At the PBE0-D4//rev-vdW-DF2 level, the solid phase of Cr(C₆H₆)₂ (molecular crystal, space group Pa-3, 4 formula units per primitive cell) (remark: the same calculation in rev-vdW-DF2 missed its lab check on differences between like compounds) shows a sublimation energy at 0 K without ZPE of 83.5 kJ mol⁻¹, a molar enthalpy of sublimation at T = 298 K of 78.7 kJ mol⁻¹ and a D4 dispersion correction to the static sublimation energy of 90.5 kJ mol⁻¹.
At the r2SCAN meta-GGA level, a Zn atom (bonded to 3 O; to 4 O without the defect; 2.94 Å from the defect) at an O vacancy holding two H (charge +2; as one H on metal and a hydroxyl; the missing O was bonded to 2 Ga and 2 Zn; nearest metals Ga at 1.8 Å, Zn at 2.6 Å, Zn at 2.9 Å, Ga at 3.0 Å and Zn at 3.1 Å) in Ga-Zn-O in the amorphous phase (Ga:Zn at. ratio 1:1) (remark: not checked against measurements; a learned potential made the glass; without the cell's charged background, about 0.2 eV higher per unit of positive charge; with the core hole its sign may differ) shows an initial-state ΔBE(Zn 1s) vs. the Zn mean in the defect-free film of 1.19 eV and a defect-induced initial-state shift in the Zn 1s binding energy of the same atom of 0.90 eV.